Simulation summary

Calculations on a supported Au_5 cluster on bare TiC(100) (energetically best arrangement flat on the substrate) with r²SCAN+rVV10 yield a smallest Au-Au separation within the cluster of 2.72 Å, a shortest adsorbate–C(surface) distance of 2.18 Å, a Bader charge transfer from the cluster to the support (positive when the cluster loses electrons) of -0.74 e, a cluster-projected net spin moment, Hirshfeld scheme of 0.0 μB and a cluster–support adhesion energy, E_adh (gas-phase cluster fixed in the adsorbed geometry as reference, positive for binding) of 6.93 eV. With r²SCAN+rVV10, we obtain for 2-atom Au nucleus on a W(110) substrate (lowest in energy among the heaped or upright isomers) a smallest Au-Au separation within the cluster of 2.51 Å, a shortest adsorbate–W(surface) distance of 2.65 Å, a Bader charge transfer from the cluster to the support (positive when the cluster loses electrons) of -0.74 e, a cluster-projected net spin moment, Hirshfeld scheme of 0.0 μB and a cluster–support adhesion energy, E_adh (gas-phase cluster fixed in the adsorbed geometry as reference, positive for binding) of 3.86 eV. With DFT (PBEsol), we obtain for a 3-atom Au cluster on bare TiN(111), ending in Ti (lowest flat-lying form) (remark: the slab's magnetism may be an artefact) a smallest Au-Au separation within the cluster of 2.97 Å, a shortest adsorbate–Ti(surface) distance of 2.66 Å, a Bader charge transfer from the cluster to the support (positive when the cluster loses electrons) of -2.35 e, a cluster-projected net spin moment, Hirshfeld scheme of 0.0 μB and a cluster–support adhesion energy, E_adh (gas-phase cluster fixed in the adsorbed geometry as reference, positive for binding) of 10.45 eV. Calculations on Au_2 supported on the 0.25 ML (2×2) phase of hcp-bound O on Ru(0001) (energetically best arrangement flat on the substrate) with r²SCAN+rVV10 (remark: the slab's magnetism may be an artefact) yield a smallest Au-Au separation within the cluster of 2.71 Å, a shortest adsorbate–Ru(surface) distance of 2.70 Å, a Bader charge transfer from the cluster to the support (positive when the cluster loses electrons) of -0.27 e, a cluster-projected net spin moment, Hirshfeld scheme of 0.0 μB and a cluster–support adhesion energy, E_adh (gas-phase cluster fixed in the adsorbed geometry as reference, positive for binding) of 4.36 eV. With r²SCAN+rVV10, we obtain for a 5-atom Au cluster on bare β-Si3N4(0001) (lowest heaped or upright form) (remark: the surface is metastable, as it has a lower form) a smallest Au-Au separation within the cluster of 2.52 Å, a shortest adsorbate–N(surface) distance of 2.06 Å, a Bader charge transfer from the cluster to the support (positive when the cluster loses electrons) of -0.69 e, a cluster-projected net spin moment, Hirshfeld scheme of 0.5 μB and a cluster–support adhesion energy, E_adh (gas-phase cluster fixed in the adsorbed geometry as reference, positive for binding) of 8.91 eV. Calculations on a cluster of 3 Au atoms on a 4H-SiC(0001) surface whose top-layer Si atoms are each terminated by a single H (putative ground state, reactive adsorption included) with r²SCAN+rVV10 (remark: it reacts with the surface, and a lower structure may well be missing) yield a smallest Au-Au separation within the cluster of 2.64 Å, a shortest adsorbate–H(surface) distance of 1.68 Å, a Bader charge transfer from the cluster to the support (positive when the cluster loses electrons) of -0.71 e, a cluster-projected net spin moment, Hirshfeld scheme of 0.5 μB and a cluster–support adhesion energy, E_adh (gas-phase cluster fixed in the adsorbed geometry as reference, positive for binding) of 3.11 eV. Calculations on the clean Ta-terminated θ-TaN(0001) surface with an adsorbed Au_5 cluster (energetically best arrangement flat on the substrate) with DFT (PBEsol) yield a smallest Au-Au separation within the cluster of 2.92 Å, a shortest adsorbate–Ta(surface) distance of 2.68 Å, a Bader charge transfer from the cluster to the support (positive when the cluster loses electrons) of -3.00 e, a cluster-projected net spin moment, Hirshfeld scheme of 0.0 μB and a cluster–support adhesion energy, E_adh (gas-phase cluster fixed in the adsorbed geometry as reference, positive for binding) of 14.85 eV. With r²SCAN+rVV10, we obtain for Au_4 cluster on 1L-MoS₂ (lowest in energy among the heaped or upright isomers) a smallest Au-Au separation within the cluster of 2.52 Å, a shortest adsorbate–S(surface) distance of 2.25 Å, a Bader charge transfer from the cluster to the support (positive when the cluster loses electrons) of -0.08 e, a cluster-projected net spin moment, Hirshfeld scheme of 0.0 μB and a cluster–support adhesion energy, E_adh (gas-phase cluster fixed in the adsorbed geometry as reference, positive for binding) of 2.72 eV. Calculations on a 2-atom Au cluster on Si(111), with one H on each top Si atom (lowest form found, including any reaction with the surface) with r²SCAN+rVV10 (remark: it reacts with the surface, and a lower structure may well be missing) yield a smallest Au-Au separation within the cluster of 2.66 Å, a shortest adsorbate–H(surface) distance of 1.63 Å, a Bader charge transfer from the cluster to the support (positive when the cluster loses electrons) of -0.58 e, a cluster-projected net spin moment, Hirshfeld scheme of 0.0 μB and a cluster–support adhesion energy, E_adh (gas-phase cluster fixed in the adsorbed geometry as reference, positive for binding) of 2.91 eV. Calculations on a supported Au_5 cluster on 1L HfS₂ (1T polytype) (lowest in energy among the heaped or upright isomers) with r²SCAN+rVV10 yield a smallest Au-Au separation within the cluster of 2.61 Å, a shortest adsorbate–S(surface) distance of 2.31 Å, a Bader charge transfer from the cluster to the support (positive when the cluster loses electrons) of 0.25 e, a cluster-projected net spin moment, Hirshfeld scheme of 0.0 μB and a cluster–support adhesion energy, E_adh (gas-phase cluster fixed in the adsorbed geometry as reference, positive for binding) of 3.02 eV. Calculations on 3-atom Au nucleus on a Pt(111) substrate (lowest in energy among the heaped or upright isomers) with r²SCAN+rVV10 (remark: the program warned about an electronic state) yield a smallest Au-Au separation within the cluster of 2.60 Å, a shortest adsorbate–Pt(surface) distance of 2.64 Å, a Bader charge transfer from the cluster to the support (positive when the cluster loses electrons) of 0.01 e, a cluster-projected net spin moment, Hirshfeld scheme of 0.0 μB and a cluster–support adhesion energy, E_adh (gas-phase cluster fixed in the adsorbed geometry as reference, positive for binding) of 5.87 eV. Calculations on a 4-atom gold cluster on the bare (001) face of β-Mo₂N (energetically best arrangement flat on the substrate) with DFT (PBEsol) yield a smallest Au-Au separation within the cluster of 2.73 Å, a shortest adsorbate–N(surface) distance of 2.54 Å, a Bader charge transfer from the cluster to the support (positive when the cluster loses electrons) of -1.74 e, a cluster-projected net spin moment, Hirshfeld scheme of 0.0 μB and a cluster–support adhesion energy, E_adh (gas-phase cluster fixed in the adsorbed geometry as reference, positive for binding) of 10.41 eV. Calculations on a 3-atom Au cluster on bare monoclinic HfO2(-111) (lowest flat-lying form) with r²SCAN+rVV10 yield a smallest Au-Au separation within the cluster of 2.51 Å, a shortest adsorbate–O(surface) distance of 2.12 Å, a Bader charge transfer from the cluster to the support (positive when the cluster loses electrons) of -0.20 e, a cluster-projected net spin moment, Hirshfeld scheme of 0.7 μB and a cluster–support adhesion energy, E_adh (gas-phase cluster fixed in the adsorbed geometry as reference, positive for binding) of 3.20 eV. With r²SCAN+rVV10, we obtain for a 4-atom Au cluster on bare GaN(10-10) (lowest flat-lying form) a smallest Au-Au separation within the cluster of 2.57 Å, a shortest adsorbate–N(surface) distance of 2.14 Å, a Bader charge transfer from the cluster to the support (positive when the cluster loses electrons) of -0.27 e, a cluster-projected net spin moment, Hirshfeld scheme of 0.0 μB and a cluster–support adhesion energy, E_adh (gas-phase cluster fixed in the adsorbed geometry as reference, positive for binding) of 5.76 eV. Calculations on Au_4 cluster on 1L-WSe₂ (energetically best arrangement flat on the substrate) with r²SCAN+rVV10 yield a smallest Au-Au separation within the cluster of 2.66 Å, a shortest adsorbate–Se(surface) distance of 2.55 Å, a Bader charge transfer from the cluster to the support (positive when the cluster loses electrons) of -0.16 e, a cluster-projected net spin moment, Hirshfeld scheme of 0.0 μB and a cluster–support adhesion energy, E_adh (gas-phase cluster fixed in the adsorbed geometry as reference, positive for binding) of 1.58 eV. With r²SCAN+rVV10, we obtain for a 2-atom Au cluster on monolayer WS2 (lowest heaped or upright form) a smallest Au-Au separation within the cluster of 2.48 Å, a shortest adsorbate–S(surface) distance of 2.26 Å, a Bader charge transfer from the cluster to the support (positive when the cluster loses electrons) of -0.12 e, a cluster-projected net spin moment, Hirshfeld scheme of 0.0 μB and a cluster–support adhesion energy, E_adh (gas-phase cluster fixed in the adsorbed geometry as reference, positive for binding) of 1.48 eV. With DFT (PBEsol), we obtain for Au_6 on bare β-Mo₂N-type tetragonal W₂N(001) (lowest in energy among the heaped or upright isomers) (remark: the surface is metastable, as it has a lower form) a smallest Au-Au separation within the cluster of 2.61 Å, a shortest adsorbate–W(surface) distance of 2.68 Å, a Bader charge transfer from the cluster to the support (positive when the cluster loses electrons) of -2.06 e, a cluster-projected net spin moment, Hirshfeld scheme of 0.0 μB and a cluster–support adhesion energy, E_adh (gas-phase cluster fixed in the adsorbed geometry as reference, positive for binding) of 11.59 eV.